First-principles data

Formula & Symmetry & Case & Functional & Remark & Result \\
\hline
tetragonal lithium nitridoborate & No. 136 & electrons & HSE06 with spin–orbit coupling & - & largest ratio of power factor to scattering time at 300 K 11 ×10¹⁰ W/(m K² s); largest ratio of power factor to scattering time at 600 K 28 ×10¹⁰ W/(m K² s); largest ratio of power factor to scattering time at 900 K 53 ×10¹⁰ W/(m K² s) \\
rhombohedral Ba$_4$Se$_3$S & No. 166 & - & r2SCAN+rVV10 & - & Ba–S nearest-neighbor distance 3.22 Å; Ba–Se nearest-neighbor distance 3.29 Å \\
LaCoB3O7 & Cmme & - & r2SCAN+U & - & 1D u$_{rms}$(La) at 0 K 0.033 Å; 1D u$_{rms}$(Co) at 0 K 0.038 Å; 1D u$_{rms}$(B) at 0 K 0.049 Å; 1D u$_{rms}$(O) at 0 K 0.049 Å \\
orthorhombic SrCaZnSbAs & No. 36 & holes & r2SCAN with spin–orbit coupling & The undoped crystal's own electrons and holes change the coefficient by 10 μV/K or more up to 10¹⁸ per cm³ at 900 K, and the second set's often at heavier doping and lower temperature too. Those values hang on the gap, and on giving electrons and holes the same relaxation time. r2SCAN usually makes a gap too narrow. HSE06 gives these bands a gap of 0.83 eV & S at carrier concentration 1e+18 cm⁻³ and T = 900 K 260 μV K⁻¹; S at carrier concentration 1e+19 cm⁻³ and T = 900 K 334 μV K⁻¹; S at carrier concentration 1e+20 cm⁻³ and T = 900 K 173 μV K⁻¹ \\